{"formula": "La5Cu4Ag", "sg": "P4/mmm", "xc": "DFT-r2SCAN", "⟨V_Bader⟩(La) [Å³]": 24.2, "⟨V_Bader⟩(Cu) [Å³]": 24.6, "⟨V_Bader⟩(Ag) [Å³]": 29.4}
{"formula": "ZrAuSb2", "sg": "Amm2", "xc": "DFT-r2SCAN", "remark": "elastically unstable", "density [g/cm3]": 9.58}
{"formula": "In2NaSbO6", "sg": "R3", "xc": "DFT-HSE06", "theoretical smallest direct gap [eV]": 3.29, "theoretical band gap including spin-orbit coupling [eV]": 3.20, "theoretical direct band gap with SOC [eV]": 3.28}
{"formula": "PuRb2O4", "sg": "I4/mmm", "xc": "r²SCAN+U", "volume per atom [Å3/atom]": 18.6}
{"formula": "AgPO4", "sg": "C2/c", "xc": "DFT-r2SCAN", "energy spacing of the two uppermost valence bands [eV]": 0.01}
{"formula": "AuCsSiSe3", "sg": "C2/m", "xc": "r²SCAN+rVV10", "E_f [eV atom⁻¹]": -0.76}
{"formula": "Zn2Ni", "sg": "Cmcm", "xc": "DFT-r2SCAN", "Ni 3d PDOS per atom integrated over occupied states": 9.1, "occupied Ni 3d band centre relative to E_F [eV]": -1.73, "Zn 3d PDOS per atom integrated over occupied states": 10, "occupied Zn 3d band centre relative to E_F [eV]": -7.68}
{"formula": "NiFe", "sg": "C2/m", "xc": "DFT-r2SCAN", "CIE L*": 82, "a* value": 1, "b*": 3, "CIELAB chroma C*": 3}
{"formula": "PdGeTe3", "sg": "C2/m", "xc": "r²SCAN+rVV10", "average Pd Bader charge [e]": -0.14, "average Ge Bader charge [e]": 0.41, "average Te Bader charge [e]": -0.09}
{"formula": "PtMgLa4", "sg": "F-43m", "xc": "DFT-r2SCAN", "D(E_F) [per eV per atom]": 0.98}
{"formula": "Zr3IBr7", "sg": "P3m1", "xc": "r²SCAN+rVV10", "average Zr Bader charge [e]": 1.68, "average I Bader charge [e]": -0.54, "average Br Bader charge [e]": -0.64}
{"formula": "NpUNa2N4", "sg": "P2/m", "xc": "DFT-r2SCAN", "⟨V_Bader⟩(Na) [Å³]": 9.1, "⟨V_Bader⟩(U) [Å³]": 16.4, "⟨V_Bader⟩(Np) [Å³]": 17.4, "⟨V_Bader⟩(N) [Å³]": 16.9}
{"formula": "Ni2Sc3Y2", "sg": "C2/m", "xc": "DFT-r2SCAN", "C46 [GPa]": 0.8}
{"formula": "K2VO6P", "sg": "P2_1/c", "xc": "DFT-HSE06", "theoretical smallest direct gap [eV]": 5.12, "theoretical band gap including spin-orbit coupling [eV]": 5.10}
{"formula": "HoAgCs2Cl6", "sg": "Fm-3m", "xc": "r²SCAN+rVV10", "remark": "4f levels left out", "E above hull [meV per atom]": 0.0, "density [g/cm3]": 4.19}
{"formula": "NpNa5O6", "sg": "C2/m", "xc": "r²SCAN shifted to the HSE06 gap", "absorption threshold for vertical transitions at α = 1 μm⁻¹ [eV]": 3.31, "theoretical excess of the optical onset over the energy gap [eV]": 0.06, "absorption threshold for vertical transitions at α = 10 μm⁻¹ [eV]": 4.40, "direct optical absorption coefficient α at λ = 589 nm [per μm]": 0.00, "ideal solar cell efficiency for a 0.5 μm thick absorber with direct absorption only [%]": 1.7}
{"formula": "Np2CuLiO2Se2", "sg": "P-4m2", "xc": "DFT-r2SCAN", "⟨V_Bader⟩(Li) [Å³]": 3.3, "⟨V_Bader⟩(Cu) [Å³]": 15.1, "⟨V_Bader⟩(Np) [Å³]": 19.5, "⟨V_Bader⟩(O) [Å³]": 12.0, "⟨V_Bader⟩(Se) [Å³]": 28.4}
{"formula": "Tl2Cu(SO4)2·6H2O", "sg": "P21/c", "xc": "DFT-r2SCAN", "C11 [GPa]": 42.7, "C12 [GPa]": 20.1, "C13 [GPa]": 25.5, "C22 [GPa]": 42.7, "C23 [GPa]": 17.4, "C33 [GPa]": 39.9}
{"formula": "SnRh6Sb", "sg": "Fm-3m", "case": "Sb-121 Moessbauer spectrometry", "xc": "DFT-r2SCAN", "isomeric shift of Sb referred to InSb [mm/s]": 1.75, "eQV_zz(Sb) [mm/s]": 0.00}
{"formula": "GeVF5", "sg": "C2/c", "xc": "r²SCAN+U", "average Ge Bader charge [e]": 1.58, "average V Bader charge [e]": 2.14, "average F Bader charge [e]": -0.74}
{"formula": "C20H20F6O4PS12", "sg": "P-1", "xc": "r²SCAN+rVV10", "⟨V_Bader⟩(C) [Å³]": 8.7, "⟨V_Bader⟩(H) [Å³]": 5.8, "⟨V_Bader⟩(P) [Å³]": 2.2, "⟨V_Bader⟩(O) [Å³]": 13.2, "⟨V_Bader⟩(S) [Å³]": 23.0, "⟨V_Bader⟩(F) [Å³]": 15.1}
{"formula": "GaCoFe14", "sg": "Cmmm", "xc": "DFT-r2SCAN", "⟨V_Bader⟩(Fe) [Å³]": 11.7, "⟨V_Bader⟩(Co) [Å³]": 12.1, "⟨V_Bader⟩(Ga) [Å³]": 13.0}
{"formula": "Sn6YSr", "sg": "P4/mmm", "xc": "DFT-r2SCAN", "CIE L*": 91, "a* value": 0.00, "b*": 4, "CIELAB chroma C*": 4}
{"formula": "CoLaAsO6", "sg": "C2", "xc": "r²SCAN+U", "E above hull [meV per atom]": 93, "density [g/cm3]": 5.65}